Computed values

- monoclinic NaAlSe2 (C2, monoclinic): LMBJ (remark: doubtful: the run may have ended in a false, metastable or unconverged electronic or spin state) m_h* (harmonic average over directions) 2.165 mₑ
- Ga2AlN2P (P3m1), +1% biaxial strain in the (11-20) plane: DFT (PBEsol) ρ(300 K) 41.2 μΩ cm